Computed values

1. GeSn [F-43m]: DFT-r2SCAN near-Fermi-level density of states (DOS, window half-width ≈ 0.4 eV) 0.041 states/eV per atom
2. CoCuTi2(010) surface [P21/m], 9.0-Å-thick slab: DFT-r2SCAN near-Fermi-level density of states (DOS, window half-width ≈ 0.2 eV) 0.898 states/eV per atom
3. In5N2P3 [R3m]: MACE-MPA-0 (machine-learned potential) (remark: without LO-TO splitting) highest Γ-point phonon frequency 505 cm-1
4. Ba2O6SnZr [P4/mmm]: DFT (LDA) mean atomic volume 14.1 Å³/atom
5. C2GePb3 [P3m1]: DFT-PBE unit-cell parameter a 3.975 Å, length of lattice vector c 10.27 Å
6. Re4TiZr [P63mc]: revTPSS (remark: doubtful: it includes the strain energy of another functional's geometry) enthalpy of formation -0.25 eV atom⁻¹
7. MnBi, (10-10) film, about 11 Å thick, with P for the outermost Bi: DFT-PBEsol vacuum work function 4.65 eV
8. WMoTe2S2, sheet: DFT-PBE mixing enthalpy ΔH_mix with respect to WMoS4 and WMoTe4 in the same 2D structure 10.41 meV per atom
9. CrPtSb2(10-10) surface [P-3m1], 10.7-Å-thick slab: DFT-PBEsol magnetization M 0.80 μB per atom
10. AsGa3P2(010) surface [Imm2], 5.8-Å-thick slab: DFT-PBEsol average distance from each atom to its closest neighbor 2.360 Å, extent of the slab's atomic coordinates along the surface normal 4.316 Å, closest atom–atom distance 2.330 Å
11. β-GaS [P63/mmc], sheet, 1 layer: r2SCAN+rVV10 electron affinity (EA) 3.73 eV
12. AlInN2 [P3m1]: DFT-HSE06 calculated largest spacing between adjacent energy levels near the Fermi level 1.686 eV, calculated energy gap between occupied and unoccupied states 1.686 eV [experiment: Al0.5In0.5N (alloy, wurtzite, P63mc): optical gap 2.56 eV (film, sputtered on sapphire, degenerate n-type 10^20-10^21 cm-3, Burstein-Moss shifted)]
13. Sn2CGe [P3m1], (11-20) surface, 3.9 Å film: DFT-PBEsol (remark: doubtful: it includes the strain energy of another functional's geometry) E_surf 0.52 J m⁻²
14. 1T-NbS2 [P-3m1], neutral H interstitial, under +1% of biaxial strain in the (0001) plane, 27-atom cell: DFT-r2SCAN near-Fermi-level density of states (DOS, window half-width ≈ 0.4 eV) 0.349 states/eV per atom
15. CdCl4Mg [C2/m], free-standing 2D crystal, 2L: HSE06@PBE calculated lowest direct bandgap 5.452 eV
16. CoNi2Si6(100) surface [I4/mmm], 3.8-Å-thick slab: DFT-PBEsol vacuum work function 4.62 eV
17. NbMoTe4 [P-6m2], neutral H interstitial, 24-atom cell, from the pure elements: SevenNet-0 (machine-learned potential) (remark: doubtful: it includes the strain energy of another functional's geometry) formation enthalpy -0.19 eV
18. MgZnO2 [P3m1], (11-20) surface, 4.9 Å film: DFT (LDA) E_vac − E_VBM 6.04 eV
19. Al5Cd2 [I4/mmm], Ga substitutional on Cd, 1 of 10 replaced: revPBE+D3(BJ) near-Fermi-level density of states (DOS, window half-width ≈ 0.4 eV) 0.377 states/eV per atom
20. Ge4Pb2SiSn [Amm2], neutral vacant Si site, vs. pure elements, 32 atoms/cell: DFT (LDA) (remark: doubtful: it includes the strain energy of another functional's geometry) formation enthalpy 2.78 eV
21. Sn2GeSi7C2 [Cm]: PBEsol+D3(BJ) (remark: doubtful: it includes the strain energy of another functional's geometry) enthalpy of formation 0.31 eV atom⁻¹
22. Br2Cs3H [P-6m2]: PBE+D3 (remark: doubtful: it includes the strain energy of another functional's geometry) enthalpy of formation -1.59 eV atom⁻¹
23. Sr2MgB2S6 [C2/m], (100) surface, 14.5 Å film: r2SCAN+SOC (remark: doubtful: it includes the strain energy of another functional's geometry) E_surf 0.50 J m⁻²
24. KO [P-62m]: PBE+D2 (remark: doubtful: it includes the strain energy of another functional's geometry) enthalpy of formation -1.16 eV atom⁻¹ [experiment: K2O2 (Cmce): formation enthalpy -495.8 kJ/mol (298 K)]